DFT results

Compound  Symmetry  Case  Functional  Remark  Result  measured
ZrO2  Pbca  -  r2SCAN meta-GGA  -  shear modulus 70 GPa; Young's modulus 186 GPa  ZrO2 (baddeleyite, P21/c): shear modulus = 97 GPa; ZrO2 (phase not stated): Young's modulus = 200 GPa
CdPdO3  R-3  start: r²SCAN, carriers: electrons  G0W0 from r2SCAN, with spin-orbit coupling where it matters, at 300 K  -  density-of-states mass of the electrons by G0W0 5.60 mₑ  -
hexagonal Mg<sub>2</sub>TiVWN<sub>5</sub>  P6<sub>3</sub>mc, #186  -  r2SCAN meta-GGA  -  formation energy -1.30 eV per atom  -
Tl2AlTi(AsO4)3  P213  -  r2SCAN meta-GGA  -  formation energy -1.89 eV per atom  -
rhombohedral ordered Zr<sub>0.5</sub>Ti<sub>0.5</sub>N  R-3m, #166  -  r2SCAN meta-GGA  -  density 6.43 g/cm³; cohesive energy 6.87 eV/atom; states at Fermi level 0.39 per eV per atom  -
cubic Ta<sub>3</sub>Fe<sub>3</sub>O  Fd-3m, #227  -  r2SCAN meta-GGA  -  magnetic moment 1.02 μB per atom  -
hexagonal Li<sub>19</sub>Cu<sub>2</sub>Zn<sub>3</sub>Si<sub>8</sub>  P-6m2, #187  -  r2SCAN meta-GGA  -  ratio of the second-greatest to the greatest of the three principal plasma energies 1; share of sunlight that a flat surface absorbs 55 %; transmittance of daylight through a film 10 nm thick 45 %; plasmonic quality −ε1/ε2 at 633 nm 0.00; reflectance at 633 nm 32 %; contrast of the reflectance between polarisations at 633 nm 5 points  -
orthorhombic TiGeO<sub>4</sub>  Cmmm, #65  -  r2SCAN+rVV10  -  formation energy -2.63 eV per atom  -
rhombohedral Rb<sub>6</sub>BaPb<sub>8</sub>O<sub>12</sub>  R3, #146  temperature: 300  Boltzmann equation in PET-MAD, on a structure that the potential relaxed and DFT didn't  -  mean lattice thermal conductivity at 300 K by the Boltzmann equation in a learned potential 0.60 W/(m K); lattice thermal conductivity in its best direction at 300 K by the Boltzmann equation in a learned potential 0.61 W/(m K); lattice thermal conductivity in its worst direction at 300 K by the Boltzmann equation in a learned potential 0.58 W/(m K); ratio of the best direction's lattice thermal conductivity to the worst's at 300 K by the Boltzmann equation in a learned potential 1.06; mean lattice thermal conductivity with one isotope of each element at 300 K by the Boltzmann equation in a learned potential 0.60 W/(m K); mean width of the phonons, as a share of their frequency, at 300 K by the Boltzmann equation in a learned potential 7.30 %  -
B3 beryllium selenide  -  -  r2SCAN meta-GGA  -  shear modulus 57 GPa; Young's modulus 138 GPa  -
OsO2  P42/mnm  -  r2SCAN meta-GGA  -  reflectance at 58.4 nm by TDDFT 11.2 %; reflectance at 30.4 nm by TDDFT 1.64 %; depth of absorption at 58.4 nm by TDDFT 6.9 nm; depth of absorption at 30.4 nm by TDDFT 13.5 nm  -
orthorhombic ruthenium triiodide  Pmmn, #59  -  r2SCAN+rVV10 with independent particles and HSE06's gap, where absorption reaches 1 per μm  by direct transitions alone, 0.05 eV above the indirect gap  photon energy at which absorption reaches 1 per μm 1.08 eV  -
ZnAsP  Pna21  -  r2SCANh  -  electronic permittivity 8.83; lowest optical vibration at Γ 71 cm⁻¹; highest vibration at Γ, with the longitudinal shift 398 cm⁻¹  -
YAl3O6  C2/m  (131) surface  r2SCAN meta-GGA  -  ionization energy 6.17 eV  -
cubic Dy<sub>12</sub>Pb<sub>3</sub>SnB<sub>4</sub>  Im-3m, #229  -  r2SCAN, with independent particles  -  film's extinction coefficient k at 365 nm 3.26; film's refractive index n at 365 nm 3.33  -
Sn(PF6)2  Pa-3  -  HSE06+D3  -  volume 13.2 Å³ per atom  -
orthorhombic MgBeF<sub>4</sub>  Cmcm, #63  -  r2SCAN+rVV10  -  static dielectric constant 4.9  -
Hf2AlC MAX phase  P63/mmc  -  DFT (PBEsol)  -  formation energy -0.73 eV per atom  -
tetragonal Ga<sub>2</sub>Se<sub>5</sub> (121)  I4/m, #87  -  r2SCAN meta-GGA  -  surface energy 0.23 J/m²  -
TaW2B  Cmcm  (011) surface  r2SCAN meta-GGA  -  surface energy 3.48 J/m²  -
intermetallic Rh3AlBi2  P63/mcm  -  r2SCAN meta-GGA  -  magnetic moment 0.00 μB per atom  -
tetragonal Li<sub>2</sub>PdH<sub>4</sub>  I4/mmm, #139  -  r2SCAN+rVV10  -  magnetic moment 0.00 μB per atom  -
orthorhombic TiSe<sub>5</sub>  Cmcm, #63  -  r2SCAN+D4  -  formation energy -0.65 eV per atom  -
tetragonal AuIn<sub>5</sub>Te<sub>8</sub>  P-42m, #111  temperature: 300  Boltzmann equation in r2SCAN+rVV10  -  mean lattice thermal conductivity at 300 K by the Boltzmann equation in r2SCAN 0.73 W/(m K); lattice thermal conductivity in its worst direction at 300 K by the Boltzmann equation in r2SCAN 0.41 W/(m K); ratio of the best direction's lattice thermal conductivity to the worst's at 300 K by the Boltzmann equation in r2SCAN 2.20; mean width of the phonons, as a share of their frequency, at 300 K by the Boltzmann equation in r2SCAN 3.60 %; share of the lattice thermal conductivity that is tunnelling between modes at 300 K by the Boltzmann equation in r2SCAN 13.57 %  -
hexagonal Hg<sub>8</sub>S  P-62m, #189  -  r2SCAN+rVV10  -  volume 24.4 Å³ per atom  -
triclinic MgAl<sub>2</sub>Si<sub>3</sub>O<sub>10</sub>  P-1, #2  -  r2SCAN meta-GGA  -  cohesive energy 6.25 eV/atom  -
DyNbO4  I41/a  -  r2SCAN meta-GGA  -  static dielectric constant 18.6  DyNbO4 (C2/c): static permittivity = 17.8 (ceramic, microwave frequency (GHz))
rhombohedral ScSiTe<sub>3</sub>  R-3, #148  temperature: 300, mass of: Sc, mass: 175.0  Boltzmann equation in r2SCAN+rVV10, with Sc's mass set to 175  relaxed again to a c axis 8% shorter than its try's  share of the lattice thermal conductivity that is tunnelling between modes at 300 K by the Boltzmann equation in r2SCAN, with one element's mass changed 1.91 %; share of the heat-carrying phonons' scattering that is by four-phonon collisions at 300 K by the Boltzmann equation in r2SCAN, with one element's mass changed 6.9 %; free path beyond which half of the heat is carried at 300 K by the Boltzmann equation in r2SCAN, with one element's mass changed 54.9 nm; lattice thermal conductivity along a at 300 K by the Boltzmann equation in r2SCAN, with one element's mass changed 5.44 W/(m K); lattice thermal conductivity along b at 300 K by the Boltzmann equation in r2SCAN, with one element's mass changed 5.44 W/(m K); lattice thermal conductivity along c at 300 K by the Boltzmann equation in r2SCAN, with one element's mass changed 0.98 W/(m K)  -
K2GeH2  P-1  -  r2SCAN meta-GGA  -  formation energy -0.13 eV per atom  -
tetragonal TiNbBi<sub>2</sub>  P4mm, #99  -  r2SCAN+D4  -  formation energy -0.17 eV per atom  -
trigonal diiron nitride  P-3m1, #164  -  r2SCAN meta-GGA  -  computed band gap 0.00 eV  -
orthorhombic LiLaPt<sub>2</sub>O<sub>6</sub>  Pmn2<sub>1</sub>, #31  wavelength: 193  HSE06 with independent particles  -  absorption coefficient at 193 nm on HSE06's bands 92.44 per μm; electronic permittivity by independent particles on HSE06's bands 6.98  -